DFT results

With MS-B86bl, we obtain for CrSi2-type tantalum digermanide (remark: doubtful: it includes the strain energy of another functional's geometry) an energy of formation of -0.29 eV/atom.